DFT results

Ag2Zn3Ga2 (C2/m), (001) surface, 19.6 Å film
functional: AM05
vacuum work function: 4.3 eV

V-Pt compound V8Pt (#139)
functional: GGA-PBEsol
lowest ω_opt(Γ) (< 0 if imaginary): 129.7 cm⁻¹

HfZr2Ru3 (P-3m1)
functional: GGA-PBEsol
formation enthalpy: -0.7 eV/atom

BaCu2Sb2Se6(010) slab (#2), 6.8 Å film
functional: LDA
VBM depth below vacuum: 5.2 eV

Gd-Ga compound GdGa2 (#191), (11-20) face, 8.4 Å film
functional: HSE12s
remark: doubtful: it includes the strain energy of another functional's geometry
surface energy per unit area: 1.4 J m⁻²

A15 Ta3Au, point defect Na(Ta), 1 in 24
functional: optB86b-vdW
DOS within ~0.4 eV of EF: 0.990 states/eV per atom

AgTeO3 (#12)
functional: r2SCAN+D3(BJ)
mass per unit volume: 6.282 g/cm³
mean distance to the closest neighbouring atom: 1.935 Å
unit cell dimension a: 8.227 Å
unit-cell parameter b: 7.373 Å
c lattice constant: 6.149 Å
∠(a, c) of the conventional cell: 126.5 degrees

lead tin telluride (Pb4SnTe5) (#139), (100) face, 9.1 Å film
functional: LDA
VBM depth below vacuum: 4.8 eV